Calculated properties

Within optB88-vdW//rev-vdW-DF2, the dissociation of adsorbed MoOI into adsorbed MoI and O on Mo/Si-terminated tetragonal MoSi2(110) (remark: the same calculation in rev-vdW-DF2 missed its lab check; the saddle has no imaginary mode on a rigid slab) is found to have an activation energy from the adsorbed reactant of 1.07 eV.
Within HSE06 on r²SCAN+rVV10 geometries, Ga,P-codoped polar orthorhombic Hf0.5Zr0.5O2 (Pca2₁) with 3.12% Ga and 3.12% P on the cation sites (zero external stress, single Hf15Zr15GaPO64 SQS cell, concerted ferroelectric switching via tetragonal geometry) (remark: the tetragonal structure is distorted) is found to have a theoretical energy band gap (at the transition state) of 5.68 eV.
Within r²SCAN+rVV10, perovskite (CaTiO3)_8 containing 1 Ca-site Na and 1 Ti-site Ta (one special quasirandom structure, stress-free, space group P1, pseudo-cubic axes ordered a ≤ b ≤ c) (remark: not checked against measurements; the perovskite cell's tilts and polarity may come from its cation order; the cell is polar, so this may be a frozen ferroelectric's response; includes local shifts around the defects) is found to have an ionic polarisation (point-charge model, formal valences) of 10.9 μC cm⁻².
The recoil ejection of AsCl from the surface of GaAs (110) (bare starting surface, added chlorine coverage 1.5 nm⁻²) (T = 0 K, supercell area 1.35 nm², outward normal recoil of the whole AsCl species, with its As atom 1.99 Å deeper than the topmost atom and 3 As–Ga bonds to the surface) was studied in r²SCAN molecular dynamics (remark: not checked against measurements), where its estimated final outward KE of escaped AsCl following a recoil of 6.19 eV equals 0.14 eV and its estimated final outward KE of escaped AsCl following a recoil of 6.774 eV equals 0.97 eV.
N_{O} in bixbyite In2O3 (charge +2, spin 1/2, about C1 symmetry, nucleus: N with 1 O at 1.39 Å and 3 In at 2.29 to 2.32 Å, part of the defect and with the most spin) was studied in r²SCAN on HSE06 geometries, where its C_Q(¹⁴N) equals -6.44 MHz and its local spin population from Voronoi analysis equals 0.633 electrons.
Within r²SCAN with semicore states, an O atom (bonded to 1 In, 1 Ga and 1 Zn at 1.83 to 2.15 Å) (the lower in coupling of 2 such) in a-In–Ga–Zn–O with cation ratio In:Ga:Zn = 3:2:1 (pristine, quenched model 7) (remark: such values missed their lab check; a learned potential made the glass) is found to have a C_Q (e²qQ/h) of ¹⁷O of 4.45 MHz.
The P_{C}–Cl_{C} pair in 4H-SiC (4H polytype, charge -1, spin 1/2, on the hexagonal site of C and the quasi-cubic site of C, about C1 symmetry, nucleus: P with 4 Si at 2.10 to 2.15 Å, part of the defect, 4.85 Å from the atom with the most spin) was studied in DD-PBE0 on HSE06 geometries (remark: probably depends on the cell's size), where its local spin population from Voronoi analysis equals 0.000 electrons.
Within rev-vdW-DF2, the band of the O-H stretch of OH bonded to two Zn (one mode per cell) at the reacting site after the step O-H* + O-SiH2(NEt2)* → (O)2SiH2* + HNEt2 (earlier: SiH2(NEt2)2 binds at O-H and loses NEt2 as HNEt2) on a-InGaZnO4 terminated by OH at an areal density of 6.9 nm⁻² (1.2 nm² per periodic cell) (remark: such values missed their lab check in r2SCAN+rVV10; one small patch, and a learned potential made the glass; the product may have lower forms) is found to have a harm. freq. of 3638 1/cm.
Ga on Hf's site next to Y on Zr's site in HfZrO4 (space group Pc) (polar orthorhombic phase, Hf and Zr in alternate (001) planes, charge -1, spin 1/2, about C1 symmetry, nucleus: Zr with 7 O at 2.00 to 2.30 Å, 3.15 Å from the atom with the most spin) was studied in r²SCAN on HSE06 geometries (remark: this charge is never the stable one; the isotropic part is numerically unsure by about 3 MHz; the isotropic part lacks core polarization; in a test radical the isotropic part was over 25% off the all-electron value), where its isotropic component of the ⁹¹Zr hyperfine tensor equals 1.94 MHz.
Within r²SCAN, Au dissolved in TiSi (space group Pnma) (chemical potentials bounded by the elemental phases or spontaneous vacancy formation, competing compounds not considered) (remark: not checked against measurements) is found to have a Ti-rich equilibrium activation enthalpy of interstitial diffusion, with its most stable site as the zero of energy of 6.53 eV and a Si-rich equilibrium activation enthalpy of interstitial diffusion, with its most stable site as the zero of energy of 4.92 eV.
the surface reaction SiH3SiHSiH3_ads → SiH3SiH_ads + SiH3_ads on Mo5Si3(110), Si termination was studied in r²SCAN+rVV10//rev-vdW-DF2 (remark: the same calculation in rev-vdW-DF2 missed its lab check), where its activation energy from the adsorbed reactant equals 0.38 eV.
The ligand transfer F* + Al(NMe2)3 → NMe2* + AlF(NMe2)2, which hands NMe2 to a top Zn atom (originally bonded to 4 F and 1 O) on fluorinated hexagonal wurtzite (P6_3mc) ZnO(10-10) with 11.9 F/nm² (1.34 nm² slab cell) was studied in r²SCAN+rVV10 (remark: not checked against measurements; its electronic state is in doubt; the surface is metastable, as it has a lower form), where its pre-reaction adsorption energy, negative for a bound state equals -2.54 eV, its reaction energy to the adsorbed products, referenced to the separated reactants, excluding desorption equals -2.77 eV and its E_des(product) equals 1.69 eV.
Within r²SCAN+rVV10, the band of the bend of SiH bonded to three Si (2 modes per cell) at the reacting site after the step SnH4(g) → SnH3* + H* (at neighbouring atoms of two dimers in one row (bare Si and bare Ge)) on clean 2×1-reconstructed Si(001) surface (2.4 nm² per periodic cell) (remark: the product may have lower forms) is found to have a harmonic wavenumber of the lowest mode in the band of 593 1/cm and a ν̃_harm of the band's highest-wavenumber component of 608 1/cm.
Within rev-vdW-DF2, the band of the skeletal bend at Ru bonded to C and 9 Ru (mixed with the skeletal bend at CH bonded to two C, Pt and Ru; skeletal bend at C bonded to three C and Pt; one mode per cell) at the reacting site after the step Pt(MeCp)Me3 → C9H15Pt* + H* (Pt(MeCp)Me3 dissociates at a C-H bond of the ring's methyl) on pristine Ru(0001) slab (1.0 nm² per periodic cell) (remark: such values missed their lab check in r2SCAN+rVV10; the product may have lower forms) is found to have a harm. freq. of 607 1/cm.
The reaction Co* + 2 Cl* + HI(g) → CoClI(g) + HCl(g) at the added Co atom (originally bonded to 4 Cl) on CoCl2(10-14) slab with one more CoCl2 unit (1.49 nm² slab cell) was studied in RPBE//r²SCAN+rVV10 (remark: r2SCAN+rVV10 missed its lab check on which materials etch; its electronic state is in doubt), where its overall reaction energy per atom removed equals 0.13 eV.
P at the Ru(0001)/TiN(001) coincidence interface (A = 1.01 nm² per solute, coincidence lattice of 16:11 surface meshes, azimuthal rotation 4.3°, TiN strained by 3.1% and -0.2%) was studied in r²SCAN (remark: not checked against measurements; an idealized interface, with no sites tried inside the TiN), where its ΔE_seg (free surface) for a solute moving from a bulk Ru substitutional site onto the Ru fracture surface, negative if bound equals -2.70 eV.
Within r²SCAN, an O atom (bonded to 3 Ga; 3.62 Å from the defect) at an O vacancy (charge 0; the missing O was bonded to 1 Ga and 2 Zn; nearest metals Ga at 1.5 Å, Zn at 1.6 Å, Zn at 2.5 Å, Ga at 3.2 Å and Ga at 3.5 Å) in amorphous ternary oxide containing gallium and zinc in a mole ratio of 5 to 1 (remark: not checked against measurements; a learned potential made the glass; with the core hole its sign may differ) is found to have an initial-state O 1s core-level binding energy shift relative to the O average in the defect-free film of -0.15 eV and a defect-induced initial-state shift in the O 1s binding energy of the same atom of -0.02 eV.
Within DLPNO-CCSD(T)/CBS//B3LYP-D4 plus ωB97M-V/SMD solvation, the aqueous-phase oxidation of SiF3-SiH3 (a model cluster for silicon) by ClO⁻ at the Si-Si bond (3 more waters included explicitly, 1 mol dm⁻³ etchant, oxidation proceeds stepwise) (remark: this method missed its lab check; no saddle was found, so a constrained structure stands in for it) is found to have a G(TS1) − G(separated reactants) for Si–O bond formation with H transfer at 25 °C of 47.1 kJ/mol.
the reaction Rh(cod)(Cp)* → Rh(cod)* + (Cp)* on Rh(100) (cod: 1,5-cyclooctadiene) was studied in harmonic transition-state theory on rev-vdW-DF2 (remark: this method missed its lab check on barriers; the path may rise further; only an estimate, as no saddle converged), where its 200 °C forward rate constant, log10(k/s⁻¹) equals 5.1, its 300 °C forward rate constant, log10(k/s⁻¹) equals 6.3, its 400 °C forward rate constant, log10(k/s⁻¹) equals 7.1, its log10 of the reverse reaction rate per site in s⁻¹ at unit coverages and 300 °C equals -16.0 and its log10 of the reaction probability per incident gas molecule at 300 °C equals 0.0.
Within HSE06, a-GaSnZnO_x (Ga:Sn:Zn = 1:2:4) (remark: a learned potential made the glass; this method's gaps are too narrow, to judge by measurements; larger cells give narrower gaps) is found to have a theoretical bandgap with tail states included of 2.44 eV.
Within a mean-field microkinetic model on rev-vdW-DF2 (worse than guessing on published processes), Ni growth on the Ni(111) surface by thermal ALD with Ni(acac)2/NH3/H2 cycles (doses: 10 Pa for 2 s then 100 Pa for 10 s then 100 Pa for 10 s, with 5 s purges, acac: acetylacetonate) (remark: this model missed its lab check; may miss an oxide, with no Hubbard U; the model has no sink for the precursor's carbon, so any that stays limits growth; no growth of Ni; that may be false, as this functional puts deposition too far uphill) is found to have a net growth per cycle (GPC) of Ni at 200 °C of 0.11 atoms/nm².
Within HSE06//r²SCAN+rVV10, the reaction O(surface) + 1/2 S2(g) → S(surface) + 1/2 O2(g) on initially bare tetragonal SrTiO3(001), SrO-ended, after replacing 7.4 O per nm² by S (1.21 nm² slab cell) (remark: not checked against measurements; a rebuilt layer, which a real surface needn't reach) is found to have a mean ΔE_rxn from zero up to this coverage of 1.36 eV.
The band of the bend of CH bonded to two C and Ru (the 2nd highest in wavenumber of 6 such; one mode per cell) at the reacting site after the step RuCp2 → Ru(C5H5)* + C5H5* on pristine Mo(110) slab (1.1 nm² per periodic cell) was studied in PBEsol (remark: not checked against measurements; the product may have lower forms), where its IR band intensity per simulation cell (electric field along the surface normal) equals 0.0 km/mol.
In-substituted polar orthorhombic HfO2 with In on 6.25% of cation sites and 1.56% of the O sites vacant to compensate it ((111) film with ε_xx = ε_yy = -2% in the film plane, one Hf30In2O63 SQS supercell, homogeneous reversal, former spacer layers carrying the polarization afterwards and former polar layers acting as spacers) was studied in r²SCAN+rVV10, where its volume per cation site (TS) equals 33.22 Å^3 and its theoretical energy band gap (at the transition state) equals 4.15 eV.